Calculated properties

With SCAN, we obtain for Au₂Cs₂I₅Br (space group Fmm2) (remark: doubtful: it includes the strain energy of another functional's geometry) a ΔE_mix vs. I4/mmm CsAuBr₃ and I4/mmm CsAuI₃ of 0.751 meV/atom.